Simulation summary

optB88-vdW//rev-vdW-DF2 run on the reaction Ti(CH3CH(CH2)CH3)(CH3)Cl2* → Ti(CH3C(CH2)CH3)(CH3)Cl2* + H* on Al-terminated Al3Ti(110) (remark: the same calculation in rev-vdW-DF2 missed its lab check; further bonds break past the saddle) finished: reaction barrier measured from the adsorbed reactant = 0.91 eV